First-principles data

With HSE06, we obtain for the point defect Vac_Co⁰ (site 2 of 3) in Ru3Co3Ge2Si4 (space group Amm2) (36 atoms per supercell) a density of states within about 0.4 eV of the Fermi energy of 0.231 states/eV per atom, a spin polarization ratio near the Fermi energy of 32.16 %, a net spin magnetization integrated over the cell of 8.154 μB and a maximum local spin moment of 1.397 μB.